[r2SCAN] InGaZnO₄ with an amorphous structure, O atom (bonded to 1 Ga and 3 Zn; 3.38 Å from the defect) at interstitial H (charge +1; as a hydroxyl; nearest metals Zn at 2.4 Å, In at 2.7 Å, In at 2.9 Å, Zn at 2.9 Å and In at 2.9 Å) (remark: not checked against measurements; a learned potential made the glass; includes a lasting rearrangement of the glass; without the cell's charged background, about 0.2 eV higher per unit of positive charge; with the core hole its sign may differ): initial-state O 1s core-level shift (CLS) from the mean O binding energy in the defect-free film = 0.12 eV, initial-state chemical shift of the O 1s XPS binding energy from the same atom's defect-free value = -0.35 eV
[r2SCAN] amorphous oxide with a metal composition of In:Ga:Zn = 1:1:4, O atom (of a hydroxyl; neighbours Zn at 2.01 Å (which has 4 O), In at 2.19 Å (6 O), Zn at 2.28 Å (5 O); H at 0.974 Å; 0.97 Å from the defect) at an O vacancy holding two H (charge +2; as one H on metal and a hydroxyl; the missing O was bonded to 2 Ga and 1 Zn; nearest metals Ga at 1.8 Å, Zn at 1.9 Å, Ga at 2.0 Å, Ga at 3.2 Å and Ga at 3.4 Å) (remark: not checked against measurements; a learned potential made the glass; without the cell's charged background, about 0.2 eV higher per unit of positive charge; with the core hole its sign may differ): initial-state O 1s core-level shift (CLS) from the mean O binding energy in the defect-free film = 0.20 eV, initial-state chemical shift of the O 1s XPS binding energy from the same atom's defect-free value = 1.04 eV
[r2SCAN] amorphous oxide with a metal composition of In:Ga:Zn = 2:1:1, O atom (bonded to 1 In, 1 Ga and 1 Zn; 2.85 Å from the defect) at an O vacancy (charge 0; the missing O was bonded to 1 In and 2 Ga; nearest metals In at 1.5 Å, Ga at 1.7 Å, Ga at 2.8 Å, Zn at 3.2 Å and Zn at 3.3 Å) (remark: not checked against measurements; a learned potential made the glass; with the core hole its sign may differ): initial-state O 1s core-level shift (CLS) from the mean O binding energy in the defect-free film = -0.39 eV, initial-state chemical shift of the O 1s XPS binding energy from the same atom's defect-free value = -0.06 eV
[r2SCAN] amorphous oxide with a metal composition of In:Ga:Zn = 2:2:1, O atom (of a hydroxyl; neighbours Ga at 1.82 Å (which has 4 O), In at 2.13 Å (6 O); H at 1.010 Å; 1.01 Å from the defect) at interstitial H (charge +1; as a hydroxyl; nearest metals Ga at 2.3 Å, Ga at 2.3 Å, Zn at 2.4 Å, Zn at 2.5 Å and In at 2.6 Å) (remark: not checked against measurements; a learned potential made the glass; includes a lasting rearrangement of the glass; without the cell's charged background, about 0.2 eV higher per unit of positive charge; with the core hole its sign may differ): initial-state O 1s core-level shift (CLS) from the mean O binding energy in the defect-free film = 0.30 eV, initial-state chemical shift of the O 1s XPS binding energy from the same atom's defect-free value = 0.22 eV
[r2SCAN] amorphous oxide with a metal composition of In:Ga:Zn = 1:1:2, O atom (bonded to 1 In, 1 Ga and 1 Zn; 2.96 Å from the defect) at an O vacancy holding one H (charge -1; as H on metal; the missing O was bonded to 2 Ga and 1 Zn; nearest metals Ga at 1.6 Å, Zn at 2.0 Å, In at 3.0 Å, Zn at 3.2 Å and Zn at 3.4 Å) (remark: not checked against measurements; a learned potential made the glass; it may ionize in a larger cell; metals trap two of the electrons, and in HSE06 such forms are almost never as stable as charge +1; includes a lasting rearrangement of the glass; without the cell's charged background, about 0.2 eV higher per unit of positive charge; with the core hole its sign may differ): initial-state O 1s core-level shift (CLS) from the mean O binding energy in the defect-free film = -0.30 eV, initial-state chemical shift of the O 1s XPS binding energy from the same atom's defect-free value = -0.11 eV
[r2SCAN] amorphous oxide with a metal composition of In:Ga:Zn = 5:1:3, O atom (bonded to 1 In, 1 Ga and 1 Zn; 3.12 Å from the defect) at interstitial H (charge -1; as a hydroxyl; nearest metals Zn at 2.3 Å, Zn at 2.6 Å, Zn at 2.6 Å, In at 2.7 Å and Ga at 3.0 Å) (remark: not checked against measurements; a learned potential made the glass; it may ionize in a larger cell; metals trap two of the electrons, and in HSE06 such forms are almost never as stable as charge +1; without the cell's charged background, about 0.2 eV higher per unit of positive charge; with the core hole its sign may differ): initial-state O 1s core-level shift (CLS) from the mean O binding energy in the defect-free film = 0.12 eV, initial-state chemical shift of the O 1s XPS binding energy from the same atom's defect-free value = -0.01 eV